Simulation summary

non-crystalline In–Ga–Zn oxide with [In]:[Ga]:[Zn] = 1:3:2, Ga atom (neighbours O at 1.84, 1.88, 1.94, 1.99 and 2.08 Å; nearest metal Ga at 2.84 Å), quenched sample no. 3, free of defects / HSE06 ΔSCF on r2SCAN geometries (remark: not checked against measurements; a learned potential made the glass) / Ga 2p binding energy relative to the average for gallium in the defect-free film 0.15 eV
zinc-blende SiGe in F-43m, substitutional Ga impurity at the Si site complexed with a substitutional Sb impurity at the Si site, an ordered alloy, charge 0, atom: Ga with 4 Ge at 2.41 to 2.42 Å, part of the defect / HSE06 ΔSCF on r2SCAN geometries (remark: such values missed their lab check, which had only other elements; one k-point can split like atoms by about 0.3 eV) / Ga 2p core-level shift with respect to Ga_Si in the -1 charge state 0.30 eV
monoclinic Ga2O3, substitutional C impurity at the O site complexed with the Ga self-interstitial, charge +3, on the Ga site with 4 O at 1.84 to 1.87 Å and the O site with 3 Ga at 1.84 to 1.94 Å, atom: Ga with 3 O at 1.80 to 2.00 Å and 1 C at 1.91 Å, part of the defect / HSE06 ΔSCF on r2SCAN geometries (remark: such values missed their lab check, which had only other elements) / Ga 2p core-level shift with respect to the site-averaged pristine bulk value 1.02 eV
GaN, substitutional F impurity at the N site complexed with a substitutional P impurity at the N site, charge +2, atom: Ga with 2 N at 1.87 Å, 1 P at 2.18 Å and 1 F at 2.24 Å, 2.2 Å from the defect / PBEsol ΔSCF on r2SCAN geometries (remark: such values missed their lab check, which had only other elements) / Ga 2p core-level shift relative to the perfect crystal 1.35 eV
amorphous indium gallium oxide with an atomic In:Ga ratio of 3:1, Ga atom (neighbours O at 1.88, 1.92, 1.94 and 2.11 Å; H at 1.67 Å; nearest metal In at 3.00 Å; 1.67 Å from the defect) at an O vacancy holding one H (charge -1; as H on metal; the missing O was bonded to 3 In and 1 Ga; nearest metals In at 2.0 Å, Ga at 2.1 Å, In at 2.5 Å, In at 3.3 Å and In at 3.6 Å) / HSE06 ΔSCF on r2SCAN geometries (remark: not checked against measurements; a learned potential made the glass; it may ionize in a larger cell; metals trap two of the electrons, and in HSE06 such forms are almost never as stable as charge +1; includes a lasting rearrangement of the glass; without the cell's charged background, about 0.2 eV higher per unit of positive charge) / Ga 2p binding energy relative to the average for gallium in the defect-free film 0.16 eV
non-crystalline In–Ga–Zn oxide with [In]:[Ga]:[Zn] = 4:2:3, Ga atom (neighbours O at 1.78, 1.81, 1.86 and 1.91 Å; nearest metal Zn at 2.83 Å; 2.56 Å from the defect) at an O vacancy (charge +2; the missing O was bonded to 2 In and 2 Ga; nearest metals Ga at 2.3 Å, In at 2.3 Å, Ga at 2.6 Å, In at 2.6 Å and In at 3.4 Å) / LAK ΔSCF on r2SCAN geometries (remark: not checked against measurements; a learned potential made the glass; without the cell's charged background, about 0.2 eV higher per unit of positive charge) / Ga 2p binding energy relative to the average for gallium in the defect-free film 0.39 eV
glassy InGaZnO4, Ga atom (neighbours O at 1.88, 1.89, 1.95, 1.99 and 2.09 Å; nearest metal Zn at 3.08 Å; 2.48 Å from the defect) at interstitial H (charge +1; as a hydroxyl; nearest metals Ga at 2.4 Å, Ga at 2.5 Å, Zn at 2.7 Å, Ga at 3.0 Å and Ga at 3.1 Å) / LAK ΔSCF on r2SCAN geometries (remark: not checked against measurements; a learned potential made the glass; without the cell's charged background, about 0.2 eV higher per unit of positive charge) / Ga 2p binding energy relative to the average for gallium in the defect-free film 0.47 eV
amorphous indium gallium oxide with an atomic In:Ga ratio of 1:5, nearest metal to an H on metal at an O vacancy holding two H (charge 0) / r2SCAN ΔSCF (remark: not checked against measurements; a learned potential made the glass) / Ga 2p ⟨ΔEb⟩ over 4 Ga sites (zero at the mean Ga binding energy of the film without defects) -0.47 eV / lowest Ga 2p chemical shift from the mean gallium binding energy in the defect-free film (4 sites where the atom is gallium) -0.63 eV / Ga 2p core-level shift (CLS) from the mean Ga 2p BE of the defect-free film, maximum across the 4 sites that are Ga -0.35 eV / intersite spread in the chemical shift of the Ga 2p photoelectron binding energy (1σ, restricted to the 4 sites where that atom is Ga) 0.12 eV
amorphous SiO2 on amorphous InGaZnO4, Ga atom (bonded to 3 O at 1.79 to 1.85 Å and 1 F at 1.90 Å; bonded to the added F; 2.7 Å into the amorphous InGaZnO4 from the interface) at an O vacancy with added F (charge +1; 1.3 Å into the amorphous InGaZnO4 from the interface) in a stack / HSE06 ΔSCF (remark: atoms' shifts narrowly missed their lab check; one small model of the interface; includes a wider rearrangement of the stack) / Ga 2p XPS peak shift toward higher binding energy from the average position inside the amorphous InGaZnO4 before the defect is introduced 0.54 eV
CuAu-I ordered InGaAs2 in P-4m2, substitutional Sb impurity at the Ga site, In and Ga in alternate (001) planes (the real alloy is mostly random), charge +2, atom: Ga with 4 As at 2.46 to 2.53 Å, 4.2 Å from the defect / HSE06 ΔSCF on r2SCAN geometries (remark: such values missed their lab check, which had only other elements; one k-point can split like atoms by about 0.3 eV) / Ga 2p core-level shift relative to the perfect crystal 0.50 eV
non-crystalline In–Ga–Zn oxide with [In]:[Ga]:[Zn] = 2:1:1, Ga atom (neighbours O at 1.84, 1.86 and 1.94 Å; H at 1.58 Å; nearest metal Zn at 2.85 Å; 1.58 Å from the defect) at an O vacancy holding two H (charge 0; as two H on metals; the missing O was bonded to 1 In, 1 Ga and 1 Zn; nearest metals Zn at 1.5 Å, Ga at 2.0 Å, In at 2.2 Å, Ga at 2.8 Å and Zn at 3.7 Å) / r2SCAN ΔSCF (remark: not checked against measurements; a learned potential made the glass) / Ga 2p binding energy relative to the average for gallium in the defect-free film -0.07 eV
amorphous Ga-Zn oxide (Ga:Zn = 1:1), metal atom (of those within 4 Å) whose 1s level changes most at interstitial H (charge +1) / LAK ΔSCF on r2SCAN geometries (remark: not checked against measurements; a learned potential made the glass; without the cell's charged background, about 0.2 eV higher per unit of positive charge; some sites include a lasting rearrangement of the glass) / Ga 2p ⟨ΔEb⟩ over 5 Ga sites (zero at the mean Ga binding energy of the film without defects) 0.40 eV / lowest Ga 2p chemical shift from the mean gallium binding energy in the defect-free film (5 sites where the atom is gallium) 0.15 eV / Ga 2p core-level shift (CLS) from the mean Ga 2p BE of the defect-free film, maximum across the 5 sites that are Ga 0.73 eV
non-crystalline In–Ga–Zn oxide with [In]:[Ga]:[Zn] = 1:3:6, Ga atom (neighbours O at 1.89, 1.90, 1.94 and 2.08 Å; H at 1.64 Å; nearest metal Zn at 2.76 Å; 1.64 Å from the defect) at interstitial H (charge -1; as H on metal; nearest metals Ga at 1.6 Å, Zn at 1.9 Å, Ga at 2.5 Å, Zn at 3.2 Å and Zn at 3.5 Å) / HSE06 ΔSCF on r2SCAN geometries (remark: not checked against measurements; a learned potential made the glass; usually not the lowest form at this charge; without the cell's charged background, about 0.2 eV higher per unit of positive charge) / Ga 2p binding energy relative to the average for gallium in the defect-free film -0.54 eV
non-crystalline In–Ga–Zn oxide with [In]:[Ga]:[Zn] = 2:3:1, Ga atom (with a share of the trapped electrons; neighbours O at 1.91, 1.98, 1.98 and 2.03 Å; nearest metal In at 2.83 Å; 3.22 Å from the defect) at interstitial H (charge -1; as a hydroxyl; nearest metals Ga at 2.5 Å, Ga at 2.6 Å, Ga at 2.6 Å, In at 2.9 Å and In at 2.9 Å) / HSE06 ΔSCF on r2SCAN geometries (remark: not checked against measurements; a learned potential made the glass; it may ionize in a larger cell; metals trap two of the electrons, and in HSE06 such forms are almost never as stable as charge +1; without the cell's charged background, about 0.2 eV higher per unit of positive charge) / Ga 2p binding energy relative to the average for gallium in the defect-free film -0.47 eV
amorphous In-Ga-Zn oxide (In:Ga:Zn = 5:1:6), Ga atom (neighbours O at 1.81, 1.85, 1.93, 1.95 and 2.09 Å; nearest metal In at 3.02 Å), defect-free, quenched sample 4 / r2SCAN ΔSCF (remark: not checked against measurements; a learned potential made the glass) / Ga 2p binding energy relative to the average for gallium in the defect-free film -0.20 eV
amorphous-Al2O3/β-Ga2O3(-201) stack, Ga atom (bonded to 1 H at 1.75 Å and 3 O at 1.79 to 1.83 Å; bonded to the added H; 0.5 Å into the β-Ga2O3 from the interface) at an O vacancy with added H (charge +1; 1.0 Å into the β-Ga2O3 from the interface) in a stack / PBEsol ΔSCF on HSE06 geometries (remark: atoms' shifts narrowly missed their lab check; one small model of the interface; the glass has partly ordered) / core-level Ga 2p binding-energy shift (relative to the mean line inside the β-Ga2O3 without the defect) 0.61 eV / initial-state part of the Ga 2p shift (relative to the mean line inside the β-Ga2O3 without the defect) 0.98 eV / final-state (screening) part of the Ga 2p shift (relative to the mean line inside the β-Ga2O3 without the defect) -0.37 eV